Calculated properties

formula, symmetry, system, method, result
La3NbO7, Cmcm, -, PBEsol, lowest optical phonon at the zone centre (negative if imaginary) -47.51 cm⁻¹; mean electronic relative permittivity 5.155; long-wavelength refractive index (mean over directions) 2.270
ordered Si0.5Sn0.5, P63mc, "biaxial ε_∥ = +2%, (0001) plane", PET-OMAD-S (machine-learned potential), lowest optical phonon at the zone centre (negative if imaginary) 50.01 cm⁻¹
LiScSeTe, R3m, -, PBEsol, lowest optical phonon at the zone centre (negative if imaginary) 42.91 cm⁻¹
Ba4Ga, I4/m, -, PET-OMAD-S (machine-learned potential), lowest optical phonon at the zone centre (negative if imaginary) 46.51 cm⁻¹